DFT results

At the r2SCAN level, 99Ru Mössbauer spectroscopy of V₂Mn₃Ru₃ in No. 160 shows a site-averaged isomer shift δIS (rel. to Ru metal) of -0.04 mm/s. According to r2SCAN, La₅Ru₃ in No. 2 has an intraband plasma frequency of 2.02 eV, a square root of the mean-square Fermi velocity of 2.37 ×10⁵ m/s, a figure of merit ρ0λ of 30.8 ×10⁻¹⁶ Ω m², a lowest plasma frequency ωp of 1.87 eV, a largest principal value of ωp of 2.11 eV and a resistivity–mean free path product along the best axis of 28.2 ×10⁻¹⁶ Ω m².